## Hg2LiMg3 (P4/mmm)
r2SCAN+D3(BJ) results
density of states within about 0.2 eV of the Fermi level: 0.239 states/eV per atom

## TiNb8 (I4/mmm), biaxial ε∥ = -1.2%, (100) plane
DFT-PBEsol results
volume: 17.2 Å³ per atom